Relaxed structures from a DFT study of AlCl3 adsorbed on Al/Ru-terminated RuAl(110)

They can include metastable forms and reference structures, such as a clean host or a free molecule. Learned potentials proposed many of the starting structures, and made any amorphous part.

A slab (Al33Cl3Ru32), relaxed in rev-vdW-DF2 with the first 32 atoms held:
68
Lattice="10.3674 0 0 -3.4558 9.7744 0 0 0 22.5" pbc="T T F"
Ru 0.864 1.222 6
Al 3.456 1.222 6
Ru 6.048 1.222 6
Al 8.639 1.222 6
Al 0 3.665 6
Ru 2.592 3.665 6
Al 5.184 3.665 6
Ru 7.776 3.665 6
Ru -0.864 6.109 6
Al 1.728 6.109 6
Ru 4.32 6.109 6
Al 6.912 6.109 6
Al -1.728 8.553 6
Ru 0.864 8.553 6
Al 3.456 8.553 6
Ru 6.048 8.553 6
Al 0 0 8.116
Ru 2.592 0 8.116
Al 5.184 0 8.116
Ru 7.776 0 8.116
Ru -0.864 2.444 8.116
Al 1.728 2.444 8.116
Ru 4.32 2.444 8.116
Al 6.912 2.444 8.116
Al -1.728 4.887 8.116
Ru 0.864 4.887 8.116
Al 3.456 4.887 8.116
Ru 6.048 4.887 8.116
Ru -2.592 7.331 8.116
Al 0 7.331 8.116
Ru 2.592 7.331 8.116
Al 5.184 7.331 8.116
Ru 0.862 1.237 10.205
Al 3.455 1.219 10.222
Ru 6.054 1.22 10.209
Al -0.01 3.65 10.222
Ru 2.588 3.67 10.207
Al 5.182 3.666 10.196
Ru 7.779 3.66 10.209
Ru -0.861 6.109 10.208
Al 1.726 6.11 10.218
Ru 4.314 6.111 10.207
Al 6.913 6.111 10.222
Ru 0.865 8.55 10.209
Ru 6.033 8.549 10.205
Al -1.729 8.553 10.2
Al 3.467 8.567 10.223
Al 8.643 1.22 10.295
Al -3.449 9.77 12.222
Al 5.153 0.036 12.319
Al 1.774 2.414 12.324
Al 6.952 2.415 12.3
Ru 4.342 2.486 12.291
Ru 0.849 4.868 12.283
Al 3.42 4.912 12.343
Ru 6.015 4.852 12.291
Al 8.595 4.905 12.318
Ru -2.546 7.337 12.303
Al 0.037 7.304 12.345
Al 5.226 7.298 12.324
Ru 2.605 7.351 12.284
Ru -0.854 9.728 12.303
Ru -0.8 2.492 12.456
Ru 4.296 9.698 12.457
Al 9.153 0.861 14.454
Cl -0.996 2.978 15.02
Cl 3.775 9.723 15.021
Cl -3.047 9.488 15.322

A slab (Al33Cl3Ru32), relaxed in rev-vdW-DF2 with the first 32 atoms held:
68
Lattice="10.3674 0 0 -3.4558 9.7744 0 0 0 22.5" pbc="T T F"
Ru 0.864 1.222 6
Al 3.456 1.222 6
Ru 6.048 1.222 6
Al 8.639 1.222 6
Al 0 3.665 6
Ru 2.592 3.665 6
Al 5.184 3.665 6
Ru 7.776 3.665 6
Ru -0.864 6.109 6
Al 1.728 6.109 6
Ru 4.32 6.109 6
Al 6.912 6.109 6
Al -1.728 8.553 6
Ru 0.864 8.553 6
Al 3.456 8.553 6
Ru 6.048 8.553 6
Al 0 0 8.116
Ru 2.592 0 8.116
Al 5.184 0 8.116
Ru 7.776 0 8.116
Ru -0.864 2.444 8.116
Al 1.728 2.444 8.116
Ru 4.32 2.444 8.116
Al 6.912 2.444 8.116
Al -1.728 4.887 8.116
Ru 0.864 4.887 8.116
Al 3.456 4.887 8.116
Ru 6.048 4.887 8.116
Ru -2.592 7.331 8.116
Al 0 7.331 8.116
Ru 2.592 7.331 8.116
Al 5.184 7.331 8.116
Ru 0.87 1.219 10.207
Al 3.457 1.221 10.217
Ru 6.044 1.222 10.208
Al 8.638 1.22 10.222
Al 0.002 3.664 10.195
Ru 2.596 3.66 10.207
Al 5.194 3.68 10.222
Ru 7.772 3.67 10.209
Ru -0.87 6.111 10.209
Al 1.729 6.111 10.222
Ru 4.322 6.094 10.206
Al -1.738 8.538 10.222
Ru 0.863 8.556 10.208
Al 3.458 8.551 10.2
Ru 6.063 8.556 10.206
Al 6.909 6.111 10.295
Al 5.179 7.334 12.226
Al 5.148 0.025 12.346
Al 10.326 0.032 12.324
Al 1.764 2.418 12.342
Al 6.957 2.425 12.318
Ru -0.831 2.478 12.291
Ru 4.335 2.462 12.283
Ru 0.843 4.845 12.291
Al 3.412 4.915 12.325
Al 8.6 4.915 12.299
Al 0.032 7.294 12.318
Ru 2.583 7.376 12.303
Ru -0.876 9.754 12.283
Ru 4.274 9.767 12.303
Ru 5.985 4.838 12.456
Ru -2.566 7.406 12.456
Al 6.41 6.464 14.455
Cl 6.198 4.343 15.015
Cl -2.03 7.372 15.016
Cl 4.794 7.604 15.342

A slab (Al33Cl3Ru32), relaxed in rev-vdW-DF2 with the first 32 atoms held:
68
Lattice="10.3674 0 0 -3.4558 9.7744 0 0 0 22.5" pbc="T T F"
Ru 0.864 1.222 6
Al 3.456 1.222 6
Ru 6.048 1.222 6
Al 8.639 1.222 6
Al 0 3.665 6
Ru 2.592 3.665 6
Al 5.184 3.665 6
Ru 7.776 3.665 6
Ru -0.864 6.109 6
Al 1.728 6.109 6
Ru 4.32 6.109 6
Al 6.912 6.109 6
Al -1.728 8.553 6
Ru 0.864 8.553 6
Al 3.456 8.553 6
Ru 6.048 8.553 6
Al 0 0 8.116
Ru 2.592 0 8.116
Al 5.184 0 8.116
Ru 7.776 0 8.116
Ru -0.864 2.444 8.116
Al 1.728 2.444 8.116
Ru 4.32 2.444 8.116
Al 6.912 2.444 8.116
Al -1.728 4.887 8.116
Ru 0.864 4.887 8.116
Al 3.456 4.887 8.116
Ru 6.048 4.887 8.116
Ru -2.592 7.331 8.116
Al 0 7.331 8.116
Ru 2.592 7.331 8.116
Al 5.184 7.331 8.116
Ru 0.859 1.223 10.209
Al 3.458 1.224 10.222
Ru 6.051 1.206 10.205
Al -0.01 3.65 10.223
Ru 2.591 3.669 10.208
Al 5.186 3.664 10.2
Ru 7.791 3.669 10.205
Ru -0.857 6.106 10.207
Al 1.731 6.108 10.218
Ru 4.317 6.108 10.208
Al 6.911 6.107 10.222
Ru 0.868 8.548 10.207
Al -1.726 8.551 10.196
Al 3.466 8.567 10.223
Ru 6.044 8.557 10.209
Al 8.638 1.224 10.295
Al 6.908 2.447 12.223
Al 5.14 0.028 12.324
Al 10.329 0.028 12.299
Al 1.761 2.408 12.318
Ru 4.313 2.489 12.305
Ru 0.851 4.867 12.283
Al 3.42 4.913 12.345
Ru 6.002 4.88 12.303
Al 8.598 4.92 12.324
Al 0.035 7.306 12.343
Ru 2.607 7.349 12.284
Al 5.228 7.312 12.318
Ru -2.559 7.364 12.292
Ru -0.884 9.733 12.291
Ru -0.838 2.519 12.458
Ru 4.258 9.726 12.457
Al 8.131 1.583 14.457
Cl -0.309 2.488 15.022
Cl 4.458 9.239 15.02
Cl 6.507 2.724 15.33
